DFT results

Formula  Space group  System  Functional  Strain energy per atom [meV per atom]  Uniaxial stress (+ tensile, − compressive) [GPa]
C49 ZrSi₂  -  +2.25% axial strain in the [100] direction  r²SCAN  5.387  4.538
ordered CdS₀.₂₅Se₀.₅Te₀.₂₅  P-4m2  -0.5% axial strain in the [001] direction  Stillinger-Weber (force field)  0.137  -0.306